Computed values

Q: What does PET-OMat-S (machine-learned potential) give for an orthorhombic Pb3Se2Te(001) slab [Immm, No. 71] (6.6-Å-thick slab)?
A: The surface energy per unit area is 0.54 J/m2.

Q: What does PBEsol give for the (110) surface plane of orthorhombic lanthanum diantimonide (LaSb2) [Cmce, No. 64] (4.5-Å-thick slab) (remark: doubtful: it includes the strain energy of another functional's geometry)?
A: The surface energy per unit area is 0.55 J/m2.

Q: What does PBEsol give for a neutral silver vacancy defect (VAg) (6-fold site) in hexagonal BaAg5 intermetallic [P6/mmm, No. 191] (supercell size: 36 atoms)?
A: The mean radial displacement of the defect's first coordination shell (positive outward) is 0.001 angstrom and the largest displacement of a host atom is 0.211 angstrom.

Task: estimate the PBE result for rhombohedral ordered Sn0.5Ge0.5 [R-3m, No. 166].
Answer: V/N 30.4 Å³/atom

Q: What does r2SCAN give for the (110) surface of zinc-blende GaP [F-43m] (13.6 Å film)?
A: The calculated lowest direct band-gap energy E_dir is 1.994 eV.
In the lab, bulk GaP (zincblende, F-43m) shows a smallest direct gap of 2.8 eV (0 K).

Task: estimate the PBE result for an orthorhombic ordered Sn0.5Ge0.5O2(100) slab [Cmmm, No. 65] (9.8-Å-thick slab).
Answer: E_vac − E_VBM 7.73 eV

Task: estimate the revPBE result for a neutral oxygen vacancy defect (VO) (next to 1 Ti) in tetragonal barium titanate (supercell size: 30 atoms).
Answer: total spin moment m_s of the cell 1.925 μB and highest spin magnetic moment among all atomic sites 0.379 μB

Task: estimate the PBE result for a sheet of MnTiI6 [R3] (2 layers).
Answer: magnetic moment 0.62 μB/atom

Task: estimate the r²SCAN+rVV10 result for an atomically thin sheet of 1T-hafnium disulfide [P-3m1, No. 164] (3-layer).
Answer: E_vac − E_VBM 6.66 eV

Task: estimate the PBEsol result for a neutral germanium vacancy defect (VGe) (next to 3 Ge and 1 Si) in rhombohedral Ge3Si11 [R3m, No. 160] (supercell size: 42 atoms).
Answer: mean radial displacement of the defect's first coordination shell (positive outward) -0.536 angstrom and largest displacement of a host atom 1.891 angstrom

Q: What does HSE06 give for Cu substituting for Mg (site 2 of 3) in Mg5ZnO6 [C2/m] (20% Cu) (remark: doubtful)?
A: The calculated maximum bandgap in the neighbourhood of the Fermi energy is 2.572 eV.

Task: estimate the PW91 result for the (100) surface of PdNiGeSi [Pmn21] (3.5 Å film).
Answer: electronic DOS in a window of about ±0.2 eV centered on the Fermi energy 0.507 states/eV per atom

Q: What does r2SCAN give for an orthorhombic Al3P2As(010) slab [Imm2, No. 44] (17.8-Å-thick slab) (remark: doubtful: it includes the strain energy of another functional's geometry)?
A: The surface energy per unit area is 1.03 J/m2.

Task: estimate the r2SCAN result for substitutional aluminum on the yttrium site (AlY) in rhombohedral ordered YSc0.5Ga0.5N2 [R-3m, No. 166] (1/8 substitution).
Answer: energy of substitution 1.62 eV

Task: estimate the r²SCAN+D3(BJ) result for an atomically thin sheet of monoclinic titanium tin sulfide (TiSn2S6) [C2/m, No. 12] (number of layers: 1).
Answer: calculated lowest direct band-gap energy E_dir 1.239 eV

Q: What does PW91 give for a Pt2Mo-type VNi2(010) slab (7.0-Å-thick slab)?
A: The electronic DOS in a window of about ±0.2 eV centered on the Fermi energy is 1.236 states/eV per atom.

Q: What does GFN1-xTB (tight binding) give for a neutral silicon vacancy defect (VSi) (next to 3 C) in rhombohedral CSi3 [R3m, No. 160] (supercell size: 28 atoms) (remark: doubtful: it relaxed to a cell whose proportions differ from the given one's by over 8%)?
A: The electronic DOS in a window of about ±0.4 eV centered on the Fermi energy is 0.114 states/eV per atom.

Task: estimate the PBEsol result for the (11-20) surface plane of hexagonal molybdenum phosphide (MoP) [P-6m2, No. 187] (6.4-Å-thick slab).
Answer: mean nearest-neighbour distance 2.392 angstrom, height difference between the highest and lowest nuclei in the film 5.051 angstrom and closest atom–atom distance 2.359 angstrom

Q: What does PBEsol give for the (11-20) surface of Si2CGe [R3m] (8.5 Å film)?
A: The work function φ is 4.54 eV.

Task: estimate the LDA result for an atomically thin sheet of monoclinic BiSb5Se3Te6 [Cm, No. 8] (number of layers: 1).
Answer: conduction band minimum below the vacuum level 4.36 eV

Task: estimate the PBE+D3 result for an alpha-magnesium hydride(001) slab (6.0-Å-thick slab).
Answer: E_vac − E_VBM 5.46 eV

Q: What does r2SCAN give for the (100) surface of ThSb2 [P4/nmm] (6.5 Å film)?
A: The electronic DOS in a window of about ±0.2 eV centered on the Fermi energy is 0.789 states/eV per atom.

Task: estimate the r2SCAN result for an atomically thin sheet of 1T-tin diselenide [P-3m1, No. 164] (5-layer).
Answer: E_vac − E_VBM 6.13 eV

Task: estimate the LDA result for TiSTe [P3m1].
Answer: electronic DOS in a window of about ±0.4 eV centered on the Fermi energy 0.441 states/eV per atom